DFT results

According to HSE12, RhSn$_2$ (#64) (-2% uniaxial deformation along [100]) has a theoretical band gap of 0.0 eV. In the lab, unstrained RhSn2 (C16, I4/mcm) shows a band gap of 0 eV (a metal, no gap).
At the rVV10 level, C$_{10}$H$_8$Br$_2$Cl$_2$N$_2$Pd (#2) (0.5 GPa) shows a wavenumber of the lowest-lying optical phonon at the Brillouin zone centre (negative if imaginary) of 44.96 1/cm.
At the r²SCAN level, Ni$_3$Sn$_4$ (#12) (ε = -3.6% along [100], all other strain components zero) shows a mean NN distance of 2.552 Å, a minimum first-shell distance around Sn of 2.474 Å and a longest Sn–neighbour distance in the first coordination sphere of 2.873 Å.
At the HSE06 level, B2 IrAl (#221) (-0.75% uniaxial deformation along [001]) (remark: doubtful: the average over energy may be far from the value at the Fermi level itself, and can even change the other way) shows a density of states N(E) averaged over approximately E$_F$ ± 0.2 eV of 0.152 states/eV per atom.
According to rev-vdW-DF2, vanadium disulfide (VS$_2$) (#166) has a V/N of 17 Å³ per atom.
At the PET-OMat-S (machine-learned potential) level, Pt3CuAl4 (Pmmm) shows an arithmetic mean of the Voigt and Reuss shear moduli of 44.42 GPa, a polycrystalline Young's modulus (Hill) of 122.1 GPa, a Poisson's ratio ν$_H$ in the Hill approximation of 0.375, a polycrystalline longitudinal elastic wave velocity v$_l$ of 4.507 km/s, a polycrystalline transverse sound velocity of 2.018 km/s and a θ$_D$^el of 278.6 K.
According to N12, Ta$_2$GaCl$_6$ (#12) (lattice parameters set to V$_2$GaCl$_6$ values) has a density of states N(E) averaged over approximately E$_F$ ± 0.2 eV of 0.086 states/eV per atom.
According to HSE06+D3(BJ), C$_{50}$H$_{48}$N$_6$O$_2$ (#2) has a theoretical band gap of 1.3 eV.
At the PET-OMat-S (machine-learned potential) level, D022 Mn3Ga (I4/mmm) (at 4 GPa) shows a V/N of 12 Å³ per atom.
At the SevenNet-l3i5 (machine-learned potential) level, Hf$_6$NiAs$_2$ (#189) shows an arithmetic mean of the Voigt and Reuss shear moduli of 36.64 GPa, a polycrystalline Young's modulus (Hill) of 100.0 GPa, an elastic constant C$_{11}$ of 172.9 GPa, an elastic constant C$_{12}$ of 113.4 GPa, an elastic constant C$_{13}$ of 99.28 GPa and an elastic constant C$_{33}$ of 149.1 GPa.
At the GW (G₀W₀@PBE) level, Ga$_4$Si$_3$GeO$_{14}$ (#166) shows an optical absorption threshold at 10 per micron of 5.555 eV, a reflectance R at λ = 589 nm of 9.893 %, a RI at 589 nm of 1.918, an extinction coefficient at 589 nm of 0.000, a RI at 193 nm of 2.243 and an extinction coefficient at 193 nm of 0.345.
According to LDA, Ga4AlSb5 (Cm) (+1.6% biaxial strain in the (11-20) plane, other dimensions held) has an energy difference ΔE with respect to the unstrained lattice of 5.945 meV/atom and a half-trace of the in-plane stress tensor (compression negative) of 2.028 GPa.
At the HSE06 level, N-niobium pentoxide ((001) biaxial strain, ε = -1%) shows a lattice constant a of 28.37 Å, a b-axis length of 3.747 Å, a unit-cell parameter c of 17.66 Å, a density of 4.576 g/cc, a mean NN distance of 1.840 Å and a minimum first-shell distance around O of 1.734 Å. In experiments on unstrained Nb2O5 (phase not stated), the density is 4.55 g/cm³.
At the N12 level, C$_8$H$_7$SbSe$_2$ (#4) shows a theoretical min. direct gap of 0.443 eV.
According to M08-SO, Na$_4$Li$_4$HfZrO$_8$ (#2) has a theoretical min. direct gap of 6.870 eV.
At the PET-MAD-S 1.6 (machine-learned potential) level, Tl$_2$NbSCl$_5$ (#107) shows a V/N of 27 Å³ per atom.